Calculated properties

## Ag2In2SeSTe2 (R3m), 1 + 1 superlattice
MACE-MPA-0 (machine-learned potential) results
formation energy: -0.28 eV per atom

## cobalt(II) selenide, free-standing 2D crystal, two monolayers stacked with a 180° twist, selenium above selenium
r²SCAN+rVV10 results
lattice constant a: 3.679 Å
mean distance to the nearest neighbour: 2.261 Å
height between the outermost atoms: 9.457 Å
spacing of the two layers' centres: 6.397 Å

## Y3ZnN (Pm-3m, cubic)
PET-MAD-S 1.6 (machine-learned potential) results
formation energy: -0.92 eV per atom

## MgPd3Cu2 (P-3m1, trigonal)
r2SCAN results
formation energy: -0.39 eV per atom